Calculations on NbGaP (space group P-62m) with DFT (PBEsol) yield a crystallographic density Dx of 6.967 g cm⁻³, an average nearest-neighbor distance ⟨dNN⟩ of 2.577 Å, an a of 6.892 Å, a lattice constant c of 3.365 Å and a mean bond length between the Nb site and its 10 nearest neighbours of 2.752 Å.
With DFT (PBE), we obtain for tetragonal CoRuAl₂ (space group P4/mmm) a crystallographic density Dx of 7.016 g cm⁻³, an average nearest-neighbor distance ⟨dNN⟩ of 2.531 Å, an a of 2.943 Å, a lattice constant c of 5.847 Å and a mean bond length between the Ru site and its 14 nearest neighbours of 2.726 Å.
Calculations on orthorhombic KBiNb₂O₆ (space group Pmm2) with DFT (PBE) yield a crystallographic density Dx of 6.424 g cm⁻³, an average nearest-neighbor distance ⟨dNN⟩ of 2.141 Å, an a of 4.094 Å, a b of 8.313 Å, a lattice constant c of 4.025 Å and a mean bond length between the Nb site and its 6 nearest neighbours of 2.049 Å.
With DFT (PBEsol), we obtain for alpha-thallium (remark: doubtful) a crystallographic density Dx of 11.87 g cm⁻³. As measured, it has a density of 11.85 g/cm³ (hcp, 298 K).
With DFT (PBE), we obtain for trigonal PbMo₅Ge₆ (space group P3m1) a crystallographic density Dx of 7.593 g cm⁻³, an average nearest-neighbor distance ⟨dNN⟩ of 2.631 Å, an a of 3.983 Å, a lattice constant c of 17.87 Å and a mean bond length between the Mo site and its 4 nearest neighbours of 2.592 Å.
Calculations on ZrWN2 (space group Imm2) with DFT (PBE) yield a crystallographic density Dx of 11.20 g cm⁻³, an average nearest-neighbor distance ⟨dNN⟩ of 2.199 Å, an a of 2.950 Å, a b of 5.841 Å, a lattice constant c of 5.217 Å and a mean bond length between the Zr site and its 6 nearest neighbours of 2.272 Å.
With DFT (PBEsol), we obtain for Sc2MnSe4 (space group Fd-3m) (-1.5% uniaxial strain along [001]) a crystallographic density Dx of 4.655 g cm⁻³, an average nearest-neighbor distance ⟨dNN⟩ of 2.531 Å, a minimum first-shell distance around Sc of 2.676 Å, a longest Sc bond length in the first coordination shell of 2.686 Å and a mean strain normal to the load axis of 0.626 %.
With DFT (PBEsol), we obtain for monoclinic copper(II) sulfide (CuS) (space group C2/c) a crystallographic density Dx of 5.082 g cm⁻³, an average nearest-neighbor distance ⟨dNN⟩ of 2.264 Å, an a of 4.232 Å, a b of 5.502 Å, a lattice constant c of 5.733 Å and a lattice parameter β (conventional cell) of 110.6 degrees. Experiment gives CuS (P63/mmc) a density of 4.68 g/cm³.
With DFT (PBE), we obtain for trigonal MgCdZnSe₃ (space group P3m1) a crystallographic density Dx of 4.546 g cm⁻³, an average nearest-neighbor distance ⟨dNN⟩ of 2.555 Å, an a of 4.223 Å, a lattice constant c of 20.77 Å and a mean bond length between the Se site and its 4 nearest neighbours of 2.591 Å.
With DFT (PBEsol), we obtain for orthorhombic Ag₂CdGeSe₄ (space group Aem2) a crystallographic density Dx of 5.777 g cm⁻³, an average nearest-neighbor distance ⟨dNN⟩ of 2.470 Å, an a of 8.434 Å, a b of 8.438 Å and a lattice constant c of 11.58 Å.
Calculations on orthorhombic Ta₂TiMoS₈ (space group Pmm2) with r2SCAN+D3(BJ) yield a crystallographic density Dx of 5.539 g cm⁻³, an average nearest-neighbor distance ⟨dNN⟩ of 2.434 Å, an a of 3.272 Å, a b of 12.19 Å, a lattice constant c of 5.729 Å and a mean bond length between the Ti site and its 6 nearest neighbours of 2.436 Å.
With DFT (PBEsol), we obtain for trigonal CdCu₃S₂Se₂ (space group P3m1) a crystallographic density Dx of 5.493 g cm⁻³, an average nearest-neighbor distance ⟨dNN⟩ of 2.292 Å, an a of 3.736 Å, a lattice constant c of 13.13 Å and a mean bond length between the Cu site and its 4 nearest neighbours of 2.296 Å.
Calculations on GaSn2 (space group P2) with DFT (PBEsol) yield a crystallographic density Dx of 7.037 g cm⁻³, an average nearest-neighbor distance ⟨dNN⟩ of 2.875 Å, an a of 3.103 Å, a b of 22.18 Å, a lattice constant c of 4.477 Å and a lattice parameter β (conventional cell) of 109.8 degrees.
Calculations on monoclinic ZrHf₅C₆ (space group C2/m) with r2SCAN meta-GGA yield a crystallographic density Dx of 11.65 g cm⁻³, an average nearest-neighbor distance ⟨dNN⟩ of 2.316 Å, an a of 10.39 Å, a b of 4.646 Å, a lattice constant c of 6.573 Å and a lattice parameter β (conventional cell) of 108.4 degrees.
Calculations on AuBr (space group P63mc) with PBE+D3(BJ) (remark: doubtful) yield a crystallographic density Dx of 8.333 g cm⁻³, an average nearest-neighbor distance ⟨dNN⟩ of 2.491 Å and a shortest interatomic distance involving Au of 2.491 Å. When AuBr (tetragonal) is measured, the density is 8.2 g/cm³ (298 K).
Calculations on trigonal Ga₂NP (space group P3m1) with DFT (PBEsol) yield a crystallographic density Dx of 4.934 g cm⁻³, an average nearest-neighbor distance ⟨dNN⟩ of 2.064 Å, an a of 3.503 Å, a lattice constant c of 5.840 Å and an avg. 1NN shell distance (Ga site) of 2.059 Å.